Simulation summary

## Ca2AuSn3 (Fmmm, orthorhombic)
r2SCAN meta-GGA results
unscreened plasma energy of free electrons: 2.57 eV
least unscreened plasma energy over polarisations: 1.87 eV
lowest plasmon: 11.99 eV
sunlight absorbed by an opaque piece: 50 %
daylight through a 10 nm film: 20 %
width of hyperbolic range: 0.00 eV

## Cu5Au6Al (P2/m)
r2SCAN meta-GGA results
unscreened plasma energy of free electrons: 7.58 eV
least unscreened plasma energy over polarisations: 7.51 eV
plasmonic quality −ε1/ε2 at 633 nm: 1.7
sunlight absorbed by an opaque piece: 22 %
daylight through a 10 nm film: 42 %
width of hyperbolic range: 0.00 eV

## Ca3Pd3Al (Cmcm, orthorhombic)
r2SCAN meta-GGA results
unscreened plasma energy of free electrons: 3.60 eV
least unscreened plasma energy over polarisations: 2.59 eV
lowest plasmon: 9.18 eV
plasmonic quality −ε1/ε2 at 633 nm: 1.2
sunlight absorbed by an opaque piece: 34 %
daylight through a 10 nm film: 51 %

## InSn2Se3 (I4/mmm, tetragonal)
r2SCAN+rVV10 results
unscreened plasma energy of free electrons: 3.39 eV
least unscreened plasma energy over polarisations: 2.57 eV
lowest plasmon: 15.17 eV
sunlight absorbed by an opaque piece: 46 %
daylight through a 10 nm film: 17 %
width of hyperbolic range: 0.02 eV